DFT results

crystal  symmetry  theory  result
La5PtAg2  Pbam  r2SCAN meta-GGA  mean Bader charge (La) 1.10 e; mean Bader charge (Pt) -2.33 e; mean Bader charge (Ag) -1.59 e
Ni4Co3W  #139  r2SCAN meta-GGA  mean Bader charge (W) 0.78 e; mean Bader charge (Co) 0.03 e; mean Bader charge (Ni) -0.22 e
Ta6RhPt5  Immm  r2SCAN meta-GGA  mean Bader charge (Ta) 1.16 e; mean Bader charge (Rh) -0.82 e; mean Bader charge (Pt) -1.22 e
FeKSe2  #15  r2SCAN+rVV10  mean Bader charge (K) 0.83 e; mean Bader charge (Fe) 0.94 e; mean Bader charge (Se) -0.88 e
CuMg31O32  P4/mmm  r2SCAN+U  mean Bader charge (Cu) 1.18 e; mean Bader charge (Mg) 1.74 e; mean Bader charge (O) -1.73 e
Ta4AlC2P  P-6m2  r2SCAN meta-GGA  mean Bader charge (Ta) 1.38 e; mean Bader charge (Al) -0.17 e; mean Bader charge (C) -2.00 e; mean Bader charge (P) -1.34 e
Sn2AuNi  #164  r2SCAN meta-GGA  mean Bader charge (Ni) -0.32 e; mean Bader charge (Au) -0.80 e; mean Bader charge (Sn) 0.56 e
beta-yttrium sulfide fluoride  -  r2SCAN meta-GGA  mean Bader charge (Y) 2.20 e; mean Bader charge (S) -1.38 e; mean Bader charge (F) -0.82 e
Bi3Ti4  #220  r2SCAN meta-GGA  mean Bader charge (Ti) 1.07 e; mean Bader charge (Bi) -1.42 e
In4Mg  #123  r2SCAN meta-GGA  mean Bader charge (Mg) 1.44 e; mean Bader charge (In) -0.36 e
Ni2ScCaSi4  #38  r2SCAN meta-GGA  mean Bader charge (Ca) 1.35 e; mean Bader charge (Sc) 1.62 e; mean Bader charge (Ni) -1.03 e; mean Bader charge (Si) -0.23 e
TiVCo  Amm2  r2SCAN meta-GGA  mean Bader charge (Ti) 1.23 e; mean Bader charge (V) 0.03 e; mean Bader charge (Co) -1.26 e
α-strontium orthophosphate  #166  r2SCAN meta-GGA  mean Bader charge (Sr) 1.68 e; mean Bader charge (P) 3.86 e; mean Bader charge (O) -1.59 e
C7H12INO  #2  r2SCAN+rVV10  mean Bader charge (C) 0.26 e; mean Bader charge (H) 0.07 e; mean Bader charge (O) -1.26 e; mean Bader charge (N) -1.33 e; mean Bader charge (I) -0.06 e
La3GeTe2  #15  r2SCAN+rVV10  mean Bader charge (La) 1.55 e; mean Bader charge (Ge) -1.91 e; mean Bader charge (Te) -1.37 e
RaHg4F12  Im-3m  r2SCAN meta-GGA  mean Bader charge (Ra) 1.78 e; mean Bader charge (Hg) 1.52 e; mean Bader charge (F) -0.66 e
Cu3GaCr8Se16  R3m  r2SCAN meta-GGA  mean Bader charge (Cu) 0.50 e; mean Bader charge (Ga) 1.09 e; mean Bader charge (Cr) 1.25 e; mean Bader charge (Se) -0.79 e
GaCo2Mg2  #71  r2SCAN meta-GGA  mean Bader charge (Mg) 1.55 e; mean Bader charge (Co) -1.27 e; mean Bader charge (Ga) -0.56 e
AgLaSi  #186  r2SCAN meta-GGA  mean Bader charge (La) 1.60 e; mean Bader charge (Ag) -0.65 e; mean Bader charge (Si) -0.95 e
TaK3Se4  #62  r2SCAN+rVV10  mean Bader charge (K) 0.82 e; mean Bader charge (Ta) 1.81 e; mean Bader charge (Se) -1.07 e
ZnZr3C2  #194  r2SCAN meta-GGA  mean Bader charge (Zr) 1.76 e; mean Bader charge (Zn) -1.04 e; mean Bader charge (C) -2.12 e
BaSi6  Cmcm  r2SCAN meta-GGA  mean Bader charge (Ba) 1.23 e; mean Bader charge (Si) -0.20 e
InNi2Ca2  #65  r2SCAN meta-GGA  mean Bader charge (Ca) 1.31 e; mean Bader charge (Ni) -0.90 e; mean Bader charge (In) -0.83 e
AgTl2ICl6  #12  r2SCAN+rVV10  mean Bader charge (Tl) 0.79 e; mean Bader charge (Ag) 0.68 e; mean Bader charge (I) 1.03 e; mean Bader charge (Cl) -0.55 e